Relaxed structures from a DFT study of the C vacancy at the C core of the Frank partial of vacancy type in SiC (P63mc)

They can include metastable forms and reference structures, such as a clean host or a free molecule. Learned potentials proposed many of the starting structures, and made any amorphous part.

The defect in the dipole's cell (C359Si360, charge +2), relaxed in r2SCAN:
719
Lattice="15.9459 -19.0004 0.0069 16.0182 19.0004 0.1043 0 0 12.3107" pbc="T T T"
C 17.712 -11.628 0.031
C 15.938 -9.073 0.034
C 14.206 -6.494 0.041
C 5.353 4.917 0.032
Si 21.26 -10.875 0.055
C 21.255 -8.994 0.058
Si 19.475 -8.429 0.053
Si 24.801 -8.041 0.066
C 19.488 -6.545 0.068
Si 15.992 -5.932 0.06
Si 21.243 -5.863 0.073
C 16.044 -4.062 0.089
C 21.261 -3.999 0.09
Si 12.587 -3.357 0.067
Si 17.808 -3.438 0.099
C 17.884 -1.565 0.136
C 12.771 -1.535 0.111
Si 16.147 -0.941 0.137
Si 21.364 -0.912 0.143
C 8.969 2.818 0.115
C 14.279 3.401 0.135
C 19.485 3.423 0.143
Si 10.746 3.738 0.128
Si 21.242 3.992 0.14
Si 16.025 4.053 0.133
C 10.679 5.589 0.102
Si 7.107 5.754 0.075
C 16.002 5.927 0.112
C 21.269 5.854 0.105
Si 12.457 6.371 0.106
Si 17.766 6.573 0.11
C 7.124 7.651 0.068
C 12.466 8.246 0.09
C 17.766 8.468 0.091
Si 10.66 8.679 0.083
Si 15.99 9.08 0.09
C 10.664 10.558 0.066
Si 11.08 -0.903 0.157
C 11.136 0.898 0.156
C 16.115 0.926 0.166
Si 9.374 1.007 0.161
Si 14.378 1.541 0.168
Si 19.536 1.552 0.205
C 21.272 0.918 0.292
C 8.029 -3.257 1.412
C 25.257 0.462 1.351
C 16.758 -16.743 1.512
C 13.224 -14.036 1.517
Si 15.018 -13.482 1.535
C 9.726 -11.1 1.522
Si 13.281 -10.824 1.543
C 7.947 -8.385 1.504
Si 11.519 -8.156 1.538
C 11.531 -6.275 1.548
C 6.181 -5.652 1.491
Si 7.986 -5.207 1.47
Si 9.883 -3.037 1.546
C 2.647 -2.88 1.475
Si 4.477 -2.28 1.467
Si 24.232 -1.103 1.54
C 4.457 -0.31 1.471
Si 0.751 0.335 1.482
Si 6.21 0.474 1.523
Si 27.179 0.532 1.492
C 6.272 2.397 1.545
Si 2.621 2.906 1.528
C 18.599 -14.182 1.555
Si 20.378 -13.482 1.582
C 15.038 -11.567 1.555
C 20.393 -11.571 1.591
Si 18.598 -10.983 1.577
C 18.6 -9.09 1.587
C 13.269 -8.934 1.555
C 23.927 -8.751 1.605
Si 16.832 -8.454 1.579
Si 22.121 -8.303 1.601
C 16.853 -6.567 1.597
C 22.124 -6.437 1.61
Si 18.618 -5.935 1.609
Si 13.351 -5.84 1.581
Si 23.871 -5.71 1.602
C 18.657 -4.064 1.632
C 13.411 -3.99 1.617
C 23.851 -3.89 1.598
Si 15.197 -3.423 1.631
Si 20.406 -3.403 1.636
Si 25.503 -2.976 1.595
C 29.113 -2.933 1.578
C 10.127 -1.257 1.631
C 30.877 -0.303 1.571
C 27.356 2.521 1.576
Si 29.173 3.029 1.597
Si 8.008 3.301 1.643
Si 23.869 3.801 1.579
C 8.02 5.201 1.617
C 23.925 5.648 1.592
C 13.359 5.828 1.648
Si 25.746 6.002 1.609
Si 9.769 6.09 1.637
Si 15.119 6.532 1.648
Si 20.409 6.512 1.641
C 9.795 7.97 1.622
Si 7.982 8.375 1.608
C 15.119 8.419 1.63
C 20.415 8.397 1.624
Si 23.991 8.721 1.612
Si 13.327 8.938 1.627
Si 18.654 9.083 1.626
C 13.32 10.837 1.609
C 18.647 10.987 1.613
Si 11.512 11.296 1.604
Si 22.211 11.423 1.61
Si 16.862 11.638 1.609
C 11.5 13.211 1.593
C 16.853 13.565 1.595
Si 13.22 14.087 1.588
Si 18.65 14.186 1.594
Si 14.969 16.757 1.576
C 15.286 -1.558 1.675
C 20.498 -1.543 1.675
Si 13.557 -0.933 1.686
Si 18.74 -0.937 1.679
C 13.534 0.912 1.718
C 18.691 0.928 1.732
Si 11.782 1.475 1.746
Si 16.955 1.561 1.704
C 11.654 3.293 1.68
C 16.887 3.437 1.674
C 22.084 3.362 1.684
Si 13.397 3.977 1.672
Si 18.635 4.057 1.677
C 18.634 5.934 1.651
Si 22.163 1.517 1.87
Si 24.474 1.276 2.835
Si 7.232 -2.443 2.945
C 7.269 -0.262 2.854
C 14.026 -16.689 3.031
Si 8.85 -7.855 3.04
C 8.84 -5.95 3.017
Si 5.334 -4.926 3.027
C 5.383 -2.947 3.005
C 1.69 -0.314 3.013
Si 3.504 0.334 3.029
Si 15.849 -16.088 3.052
C 15.901 -14.166 3.074
Si 17.693 -13.54 3.094
Si 12.372 -13.297 3.058
C 17.712 -11.628 3.111
C 12.379 -11.385 3.078
Si 15.936 -10.964 3.099
Si 21.261 -10.875 3.135
Si 10.633 -10.573 3.064
C 15.938 -9.073 3.111
C 21.256 -8.994 3.136
C 10.601 -8.682 3.07
Si 14.182 -8.37 3.099
Si 19.476 -8.43 3.131
Si 24.801 -8.042 3.144
C 14.207 -6.494 3.116
C 19.489 -6.545 3.146
C 24.805 -6.172 3.14
Si 15.992 -5.932 3.136
Si 10.673 -5.587 3.085
Si 26.525 -5.269 3.138
C 10.72 -3.723 3.125
Si 22.998 -3.315 3.136
C 26.499 -3.34 3.132
Si 28.159 -2.334 3.112
C 23.16 -1.419 3.109
C 28.054 -0.27 3.057
Si 29.944 0.358 3.103
C 3.55 2.263 3.064
Si 5.342 2.977 3.11
C 24.689 3.094 3.098
Si 26.534 3.325 3.123
C 5.358 4.905 3.117
C 26.593 5.247 3.145
Si 23.068 6.33 3.141
C 7.125 7.649 3.146
C 23.073 8.206 3.148
C 10.664 10.557 3.144
C 21.308 10.856 3.148
C 15.976 10.983 3.15
Si 14.176 11.551 3.145
Si 19.546 11.596 3.148
C 14.152 13.494 3.129
C 19.546 13.529 3.135
Si 15.932 14.19 3.13
C 15.907 16.122 3.116
Si 17.725 16.757 3.119
Si 21.243 -5.863 3.151
C 16.044 -4.062 3.164
C 21.262 -3.999 3.167
Si 17.807 -3.438 3.175
Si 12.557 -3.342 3.155
C 17.882 -1.565 3.21
C 12.669 -1.512 3.226
Si 10.928 -0.895 3.217
Si 16.143 -0.938 3.211
Si 21.364 -0.912 3.22
C 16.114 0.928 3.238
Si 14.376 1.541 3.235
C 8.896 2.778 3.188
C 14.282 3.4 3.209
C 19.485 3.424 3.22
Si 10.69 3.709 3.201
Si 21.242 3.993 3.217
Si 16.024 4.054 3.208
C 10.664 5.576 3.179
Si 7.109 5.748 3.152
C 16.001 5.927 3.189
C 21.269 5.854 3.182
Si 12.446 6.362 3.182
Si 17.765 6.573 3.186
C 12.463 8.242 3.168
C 17.765 8.467 3.167
Si 10.658 8.677 3.16
Si 21.32 8.96 3.158
Si 15.989 9.078 3.166
C 10.843 0.883 3.26
Si 19.537 1.553 3.281
Si 8.926 0.854 3.42
C 21.272 0.918 3.369
Si 6.232 0.302 4.437
C 25.257 0.462 4.429
Si 7.98 -5.239 4.539
C 8.011 -3.326 4.488
Si 4.453 -2.295 4.544
C 4.438 -0.337 4.537
C 16.761 -16.745 4.59
C 18.601 -14.186 4.633
C 13.223 -14.037 4.595
Si 15.018 -13.483 4.613
C 15.038 -11.568 4.633
C 9.726 -11.101 4.599
Si 13.281 -10.825 4.621
C 13.269 -8.935 4.631
C 7.946 -8.388 4.579
Si 11.52 -8.159 4.613
C 11.534 -6.278 4.621
C 6.172 -5.668 4.569
C 2.632 -2.893 4.552
Si 24.232 -1.103 4.617
C 30.883 -0.303 4.649
Si 0.764 0.333 4.559
Si 27.179 0.532 4.571
C 6.289 2.312 4.631
Si 2.627 2.899 4.605
Si 20.382 -13.49 4.661
C 20.394 -11.575 4.67
Si 18.6 -10.984 4.655
C 18.6 -9.091 4.664
C 23.927 -8.751 4.682
Si 16.832 -8.454 4.656
Si 22.122 -8.302 4.679
C 16.853 -6.568 4.673
C 22.124 -6.437 4.688
Si 18.619 -5.935 4.686
Si 13.353 -5.842 4.653
Si 23.871 -5.71 4.68
C 18.657 -4.064 4.708
C 13.414 -3.991 4.685
C 23.852 -3.89 4.676
Si 15.198 -3.423 4.703
Si 20.406 -3.403 4.713
Si 9.835 -3.049 4.673
Si 25.503 -2.976 4.673
C 29.113 -2.933 4.656
C 15.282 -1.556 4.74
Si 13.554 -0.927 4.745
C 27.356 2.521 4.655
Si 29.173 3.029 4.676
Si 8 3.294 4.712
C 11.648 3.296 4.738
C 16.888 3.438 4.749
Si 23.869 3.801 4.656
Si 13.392 3.977 4.739
C 8.018 5.201 4.7
C 23.925 5.648 4.669
C 13.357 5.828 4.723
C 18.634 5.934 4.728
Si 25.746 6.002 4.686
Si 9.769 6.09 4.713
Si 15.118 6.532 4.723
Si 20.409 6.511 4.718
C 9.795 7.971 4.7
Si 7.982 8.374 4.686
C 15.119 8.419 4.708
C 20.415 8.396 4.7
Si 23.991 8.72 4.688
Si 13.327 8.938 4.703
Si 18.654 9.081 4.702
C 13.32 10.838 4.686
C 18.645 10.983 4.688
Si 11.512 11.296 4.681
Si 22.205 11.415 4.686
Si 16.86 11.635 4.686
C 11.5 13.211 4.671
C 16.847 13.56 4.671
Si 13.22 14.087 4.666
Si 18.643 14.178 4.671
Si 14.97 16.756 4.654
C 20.498 -1.543 4.751
Si 18.741 -0.936 4.752
C 13.514 0.917 4.755
C 18.692 0.929 4.807
Si 11.754 1.479 4.77
Si 16.955 1.562 4.774
C 22.084 3.362 4.761
Si 18.636 4.057 4.753
C 9.93 -1.216 4.858
Si 22.164 1.517 4.947
C 8.721 -0.182 5.19
C 7.304 -0.619 5.658
Si 24.474 1.276 5.912
Si 7.182 -2.552 5.99
C 14.028 -16.689 6.109
Si 15.851 -16.089 6.129
Si 12.372 -13.298 6.136
Si 10.634 -10.576 6.141
C 10.604 -8.686 6.146
Si 8.853 -7.865 6.116
C 8.849 -5.968 6.088
Si 5.315 -4.955 6.104
C 5.347 -3.002 6.082
C 1.706 -0.317 6.095
C 28.056 -0.27 6.135
Si 3.529 0.324 6.092
C 3.558 2.253 6.14
C 15.901 -14.167 6.151
Si 17.694 -13.542 6.17
C 17.712 -11.63 6.188
C 12.38 -11.386 6.155
Si 15.936 -10.965 6.176
Si 21.261 -10.876 6.212
C 15.939 -9.074 6.188
C 21.256 -8.994 6.214
Si 14.183 -8.371 6.176
Si 19.476 -8.43 6.208
Si 24.801 -8.041 6.222
C 14.208 -6.495 6.191
C 19.489 -6.545 6.223
C 24.805 -6.172 6.218
Si 15.994 -5.933 6.212
Si 21.243 -5.863 6.228
Si 10.682 -5.602 6.159
Si 26.526 -5.269 6.216
C 16.046 -4.062 6.237
C 21.262 -3.999 6.244
C 10.741 -3.74 6.195
Si 12.579 -3.357 6.228
Si 17.808 -3.438 6.25
Si 22.999 -3.315 6.213
C 26.499 -3.339 6.21
Si 28.16 -2.334 6.19
C 23.161 -1.419 6.186
Si 29.948 0.358 6.181
Si 5.357 2.946 6.159
C 24.688 3.094 6.176
Si 26.533 3.325 6.201
C 5.364 4.887 6.19
C 26.593 5.246 6.223
Si 7.107 5.749 6.228
Si 23.068 6.329 6.219
C 7.124 7.65 6.224
C 12.466 8.248 6.245
C 23.073 8.205 6.225
C 17.766 8.467 6.245
Si 10.66 8.679 6.236
Si 21.319 8.956 6.236
Si 15.99 9.079 6.243
C 10.664 10.558 6.222
C 21.306 10.851 6.227
C 15.976 10.983 6.228
Si 14.176 11.551 6.222
Si 19.539 11.587 6.226
C 14.152 13.494 6.208
C 19.533 13.511 6.213
Si 15.932 14.189 6.208
C 15.907 16.121 6.196
Si 17.726 16.754 6.197
C 17.882 -1.564 6.283
C 12.723 -1.529 6.293
Si 11.03 -0.896 6.323
Si 16.144 -0.938 6.279
Si 21.365 -0.912 6.296
C 16.109 0.928 6.302
Si 14.369 1.544 6.294
C 8.972 2.856 6.272
C 14.278 3.402 6.28
C 19.486 3.424 6.296
Si 10.731 3.746 6.277
Si 21.242 3.993 6.295
Si 16.024 4.054 6.282
C 10.68 5.596 6.257
C 16.001 5.928 6.265
C 21.269 5.854 6.259
Si 12.455 6.373 6.259
Si 17.765 6.573 6.263
C 11.062 0.897 6.366
C 21.273 0.918 6.445
Si 19.538 1.553 6.356
Si 9.283 1.045 6.486
C 8.04 -3.371 7.542
Si 6.294 0.321 7.496
C 25.256 0.462 7.506
C 6.177 -5.674 7.645
Si 7.993 -5.265 7.612
C 2.639 -2.89 7.633
Si 4.466 -2.305 7.618
C 4.497 -0.34 7.614
Si 0.772 0.332 7.634
Si 27.179 0.532 7.648
C 16.765 -16.746 7.667
C 18.603 -14.189 7.709
C 13.223 -14.037 7.672
Si 15.018 -13.483 7.69
Si 20.387 -13.498 7.73
C 15.038 -11.569 7.71
C 20.396 -11.58 7.745
C 9.727 -11.102 7.677
Si 18.601 -10.986 7.731
Si 13.282 -10.826 7.698
C 18.601 -9.092 7.741
C 13.271 -8.937 7.709
Si 16.833 -8.455 7.733
C 7.947 -8.391 7.657
Si 11.522 -8.163 7.691
C 16.854 -6.569 7.749
C 11.538 -6.284 7.699
Si 13.358 -5.847 7.731
Si 9.866 -3.072 7.731
C 29.114 -2.933 7.734
Si 24.231 -1.103 7.695
C 30.888 -0.303 7.727
C 6.327 2.312 7.692
C 27.356 2.521 7.732
Si 2.632 2.896 7.675
Si 23.868 3.801 7.735
C 23.925 5.647 7.748
C 11.5 13.212 7.749
Si 13.221 14.088 7.744
Si 18.644 14.177 7.749
Si 14.972 16.757 7.732
C 23.926 -8.751 7.76
Si 22.121 -8.301 7.756
C 22.124 -6.436 7.765
Si 18.619 -5.936 7.763
Si 23.871 -5.709 7.757
C 18.658 -4.064 7.784
C 13.424 -3.997 7.763
C 23.851 -3.89 7.754
Si 15.207 -3.426 7.781
Si 20.407 -3.403 7.789
Si 25.503 -2.975 7.751
C 15.304 -1.561 7.819
C 20.5 -1.543 7.827
Si 13.586 -0.928 7.826
Si 18.743 -0.937 7.827
Si 16.957 1.561 7.846
Si 29.173 3.029 7.753
Si 8.024 3.317 7.786
C 11.672 3.311 7.823
C 16.887 3.438 7.824
C 22.083 3.362 7.839
Si 13.41 3.989 7.819
Si 18.636 4.057 7.83
C 8.019 5.211 7.778
C 13.365 5.836 7.802
C 18.634 5.934 7.805
Si 25.746 6.001 7.764
Si 9.773 6.098 7.79
Si 15.124 6.537 7.802
Si 20.41 6.511 7.796
C 9.795 7.975 7.778
Si 7.981 8.375 7.763
C 15.122 8.422 7.786
C 20.415 8.395 7.779
Si 23.991 8.718 7.766
Si 13.329 8.941 7.781
Si 18.654 9.08 7.782
C 13.321 10.839 7.765
C 18.644 10.982 7.769
Si 11.513 11.297 7.759
Si 22.205 11.41 7.765
Si 16.86 11.635 7.765
C 16.848 13.561 7.751
C 10.041 -1.237 7.893
C 13.58 0.916 7.853
C 18.693 0.928 7.879
Si 11.855 1.502 7.875
Si 22.161 1.517 8.026
C 8.864 -0.239 8.052
C 7.55 -0.689 8.423
Si 7.241 -2.57 9.032
Si 24.472 1.276 8.991
C 14.028 -16.689 9.185
Si 15.851 -16.089 9.204
C 15.901 -14.167 9.227
Si 17.694 -13.542 9.245
Si 12.372 -13.298 9.213
C 12.38 -11.387 9.233
Si 10.634 -10.578 9.219
C 10.605 -8.689 9.224
Si 8.856 -7.868 9.196
C 8.855 -5.972 9.17
Si 10.687 -5.604 9.237
Si 5.33 -4.946 9.181
C 5.382 -2.968 9.155
C 1.719 -0.314 9.171
C 28.056 -0.269 9.212
Si 3.546 0.334 9.169
C 3.566 2.255 9.213
Si 5.36 2.941 9.231
C 17.712 -11.63 9.264
Si 15.937 -10.966 9.253
Si 21.261 -10.875 9.288
C 15.94 -9.074 9.266
C 21.256 -8.993 9.29
Si 14.184 -8.373 9.254
Si 19.476 -8.429 9.285
Si 24.801 -8.041 9.299
C 14.21 -6.498 9.27
C 19.488 -6.545 9.301
C 24.804 -6.171 9.296
Si 15.995 -5.934 9.29
Si 21.242 -5.863 9.306
Si 26.526 -5.268 9.294
C 16.05 -4.065 9.316
C 21.26 -3.998 9.323
C 10.75 -3.741 9.268
Si 12.589 -3.361 9.304
Si 17.812 -3.439 9.328
Si 22.998 -3.315 9.291
C 26.499 -3.339 9.288
Si 28.16 -2.333 9.267
C 23.159 -1.418 9.265
Si 29.948 0.359 9.256
C 8.964 2.837 9.343
C 24.688 3.094 9.254
Si 26.533 3.325 9.279
C 5.369 4.882 9.264
C 26.593 5.247 9.301
C 10.679 5.597 9.334
Si 7.108 5.749 9.306
C 16.006 5.93 9.344
C 21.268 5.854 9.338
Si 23.068 6.329 9.298
Si 12.458 6.374 9.337
Si 17.768 6.574 9.342
C 7.125 7.649 9.304
C 12.466 8.249 9.323
C 23.074 8.205 9.305
C 17.767 8.467 9.324
Si 10.66 8.68 9.315
Si 21.32 8.956 9.315
Si 15.991 9.08 9.322
C 10.664 10.559 9.3
C 21.307 10.851 9.307
C 15.977 10.985 9.307
Si 14.177 11.553 9.301
Si 19.544 11.591 9.304
C 14.153 13.495 9.286
C 19.543 13.521 9.29
Si 15.933 14.191 9.287
C 15.911 16.123 9.274
Si 17.731 16.756 9.274
C 17.895 -1.567 9.361
C 12.749 -1.533 9.368
Si 11.063 -0.899 9.405
Si 16.163 -0.94 9.358
Si 21.362 -0.912 9.375
C 11.062 0.897 9.421
C 16.139 0.926 9.386
Si 14.414 1.547 9.379
Si 19.532 1.552 9.435
C 14.291 3.406 9.361
C 19.483 3.423 9.375
Si 10.737 3.748 9.353
Si 21.24 3.992 9.373
Si 16.032 4.057 9.362
C 21.269 0.917 9.524
Si 9.264 1.013 9.523
C 8.049 -3.354 10.619
C 25.257 0.462 10.584
C 16.764 -16.744 10.741
C 7.949 -8.386 10.738
C 6.181 -5.666 10.723
Si 7.996 -5.256 10.69
C 2.645 -2.884 10.709
Si 4.474 -2.293 10.702
C 4.439 -0.323 10.739
Si 0.767 0.335 10.708
Si 27.179 0.532 10.725
C 18.602 -14.185 10.783
C 13.224 -14.037 10.75
Si 15.018 -13.483 10.767
Si 20.381 -13.489 10.803
C 15.038 -11.568 10.787
C 20.394 -11.575 10.818
C 9.727 -11.101 10.756
Si 18.599 -10.984 10.808
Si 13.282 -10.826 10.776
C 18.6 -9.091 10.819
C 13.271 -8.937 10.787
C 23.927 -8.75 10.838
Si 16.832 -8.454 10.812
Si 22.121 -8.302 10.833
Si 11.522 -8.164 10.768
C 16.852 -6.568 10.83
C 22.124 -6.436 10.843
C 11.539 -6.288 10.776
Si 18.618 -5.935 10.842
Si 13.358 -5.849 10.81
Si 23.871 -5.71 10.835
C 13.428 -4.001 10.84
C 23.851 -3.89 10.831
Si 9.874 -3.059 10.802
Si 25.503 -2.975 10.828
C 29.114 -2.932 10.812
Si 24.231 -1.103 10.773
C 30.886 -0.302 10.801
C 6.294 2.352 10.802
C 27.356 2.521 10.81
Si 2.628 2.902 10.752
Si 29.173 3.029 10.83
Si 23.868 3.801 10.812
C 23.925 5.648 10.826
Si 25.746 6.001 10.842
Si 7.982 8.376 10.842
Si 23.992 8.72 10.846
C 13.321 10.839 10.843
C 18.646 10.985 10.847
Si 11.513 11.297 10.837
Si 22.207 11.415 10.842
Si 16.862 11.637 10.843
C 11.5 13.212 10.826
C 16.852 13.564 10.828
Si 13.221 14.088 10.822
Si 18.649 14.182 10.827
Si 14.972 16.757 10.809
C 18.657 -4.064 10.865
Si 15.21 -3.427 10.859
Si 20.406 -3.403 10.869
C 15.322 -1.563 10.893
C 20.498 -1.543 10.908
C 10.034 -1.22 10.947
Si 13.61 -0.931 10.899
Si 18.741 -0.938 10.911
C 13.6 0.915 10.916
Si 11.882 1.51 10.928
Si 16.956 1.56 10.937
Si 8.023 3.305 10.87
C 11.676 3.315 10.896
C 16.886 3.437 10.908
C 22.083 3.362 10.917
Si 13.415 3.99 10.898
Si 18.635 4.057 10.91
C 8.02 5.201 10.858
C 13.367 5.837 10.88
C 18.634 5.934 10.885
Si 9.775 6.094 10.87
Si 15.125 6.537 10.88
Si 20.41 6.511 10.875
C 9.795 7.972 10.857
C 15.122 8.423 10.864
C 20.415 8.396 10.858
Si 13.329 8.94 10.859
Si 18.655 9.082 10.86
Si 6.127 0.446 10.965
C 18.692 0.927 10.966
C 8.856 -0.166 11.095
Si 22.161 1.517 11.103
C 7.476 -0.654 11.459
Si 7.236 -2.534 12.098
Si 24.473 1.275 12.068
C 5.384 -2.961 12.23
C 14.028 -16.689 12.262
Si 15.85 -16.088 12.282
C 15.902 -14.167 12.305
Si 17.694 -13.54 12.324
Si 12.372 -13.297 12.291
C 12.38 -11.385 12.311
Si 15.936 -10.965 12.331
Si 10.633 -10.574 12.298
C 10.603 -8.681 12.304
Si 14.182 -8.371 12.334
Si 8.852 -7.855 12.279
C 8.845 -5.948 12.258
Si 10.685 -5.601 12.31
Si 5.332 -4.936 12.258
C 10.748 -3.75 12.33
Si 28.159 -2.334 12.344
C 23.16 -1.419 12.343
C 1.686 -0.312 12.255
C 28.056 -0.269 12.289
Si 3.485 0.342 12.276
Si 29.946 0.359 12.333
C 3.546 2.269 12.296
Si 5.326 3.005 12.334
C 24.688 3.094 12.331
C 24.804 -6.172 12.373
Si 26.525 -5.269 12.371
Si 22.998 -3.315 12.369
C 26.498 -3.339 12.365
Si 26.533 3.325 12.356
C 26.593 5.247 12.379
Si 23.068 6.33 12.375
C 23.073 8.206 12.383
Si 21.321 8.96 12.393
C 21.309 10.857 12.385
C 15.977 10.985 12.384
Si 14.177 11.552 12.379
Si 19.545 11.595 12.382
C 14.153 13.495 12.363
C 19.545 13.526 12.368
Si 15.934 14.191 12.364
C 15.91 16.123 12.351
Si 17.728 16.758 12.353
